First-principles data

Q: What does LAK on r²SCAN geometries give for an In atom (bonded to 5 O at 2.07 to 2.28 Å) in low-density amorphous structure of InGaZnO4 at 5.53 grams per cubic centimetre (no defects, quench #8) (remark: such values missed their lab check, which had only other elements; a learned potential made the glass)?
A: The QCC C_Q for In-115 is -251 MHz.

Q: What does ωB97X-D3(BJ) give for gaseous Ru(CH2SiH2CH2SiH2CH2CH3)Cp(CO)2?
A: The permanent dipole moment is 3.85 D.

Task: estimate the r²SCAN+rVV10 result for a tetragonal BaTiO3(001) thin film (space group P4mm) with aluminum (001) top and bottom electrodes shorted together (17 cation planes thick, ending in BaO, fcc Al strained to fit the film, abrupt single-domain model, planes counted from the interface that the polarization points away from) (remark: not checked against measurements; an electrode reconstructed).
Answer: DOS at the Fermi level in cation layer 7 0.0084 per eV per cation, DOS at the Fermi level in cation layer 8 0.81 per eV per cation, DOS at the Fermi level in cation layer 9 0.013 per eV per cation, DOS at the Fermi level in cation layer 10 1.1 per eV per cation, DOS at the Fermi level in cation layer 11 0.015 per eV per cation and DOS at the Fermi level in cation layer 12 1.0 per eV per cation

Task: estimate the a collision-limit estimate on CCSD(T)//PBE0-D3(BJ) result for the gas-phase reaction Hf(MeCp)(NH2)3 → Hf(MeCp)(NH2)2 + NH2 (remark: not checked against measurements).
Answer: log10(k∞,max/s⁻¹) at 200 °C -28.0, log10(k∞,max/s⁻¹) at 300 °C -19.9 and log10(k∞,max/s⁻¹) at 400 °C -14.2

Task: estimate the ωB97X-D3(BJ) result for gaseous SiMe2⁻ (doublet, anion of: dimethylsilicon).
Answer: zero-point vibrational energy 1.930 eV

Task: estimate the r²SCAN+rVV10 result for the reaction SiH3(nBu) → SiH2(nBu)* + H* (SiH3(nBu) = butylsilane) on amorphous Al2O3 surface with an OH density of 7.2 nm⁻² (supercell area of 1.11 nm²) (remark: not checked against measurements; one patch of a glass that a learned potential made; the product is barely a minimum; the slab has a lower form).
Answer: energy change of reaction from isolated reactants to adsorbed products 0.16 eV

Q: What does PBE0-D3(BJ)//ωB97X-D3(BJ) give for the gas-phase dissociative ionization e⁻ + CoBr(CO) → CoBr + CO⁺ + 2 e⁻ (remark: not checked against measurements; the double hybrid and the other functionals disagree)?
A: The Eth (thermochemical, 0 K) is 15.87 eV.

Q: What does G0W0 from r²SCAN + r²SCAN relaxation energies give for sulfur replacing oxygen (S_O) in HfSiO4 [I4_1/amd, #141] (remark: a charge may not be stable; the host's gap may be too narrow; the carriers probably lie mostly on the host's atoms; not converged with the cell's size; not checked against measurements)?
A: The (0/+1) charge transition level above the VBM is 1.91 eV.